Computed values

ordered SnS₀.₂₅Se₀.₂₅Te₀.₅ (Pm) by rev-vdW-DF2 -> volume 29.3 Å³ per atom
ordered SrZr₀.₅Ti₀.₅O₃ (P4/mmm), (1,1) superlattice by PW91 (remark: doubtful) -> mean electron effective mass 0.68 electron masses
Li₄Ag₂BiSb (P4̄m2), (2,2) superlattice by DFT (PBEsol) -> formation energy -0.42 eV per atom
Ti₄CoNiCu₂ (P4mm), (1,1) superlattice by DFT (PBE) -> volume 14.0 Å³ per atom
ordered PtGe₀.₅Si₀.₅ (Pmc2₁) by DFT-LDA (remark: doubtful: it includes the strain energy of another functional's geometry) -> formation energy -0.59 eV per atom
Si₃H, atomically thin sheet, bilayer, 180° twist, H on top of H by PBE0@PBE -> electron affinity 3.12 eV
rutile titanium dioxide by DFT (PBEsol) -> calculated band gap 1.83 eV [measured: band gap 3.0 eV (rutile, bulk)]
BiSbTe3, sheet, two layers, parallel, Te over Te by DFT-LDA -> calculated smallest direct gap 0.752 eV
Co₄Mn₂TiSb (P4/mmm), (1,1) superlattice by PW91 -> density of states within about 0.4 eV of the Fermi level 0.420 states/eV per atom, spin polarisation near the Fermi level 29.64 %, largest spin moment on one atom 3.363 μB
NbNBr, atomically thin sheet, bilayer, 180° twist, Br on top of Br by DFT-LDA -> density of states within about 0.2 eV of the Fermi level 1.248 states/eV per atom
LiCdB₂ (P3̄m1), (2,2) superlattice by DFT (PBEsol) (remark: doubtful) -> lattice constant a 4.153 Å, mean distance from Li to its 3 nearest neighbours 2.400 Å
TaWGeSi₃ (Cm) by PET-MAD-S 1.6 (machine-learned potential) -> elastic Debye temperature 506.5 K
ordered Zn₀.₂₅Cd₀.₂₅Hg₀.₅S (Pm), (2,2) superlattice by Stillinger-Weber (force field) -> volume 23.6 Å³ per atom
BeBrCl (Pbam), 1 + 1 superlattice by PBE+D3(BJ) -> mean distance from Cl to its 2 nearest neighbours 2.027 Å
ordered CsTaSe₁.₅S₁.₅ (P3m1), (2,2) superlattice by r2SCAN meta-GGA -> volume 30.3 Å³ per atom
HgZnSe2 (R3m) by Stillinger-Weber (force field) -> volume 25.3 Å³ per atom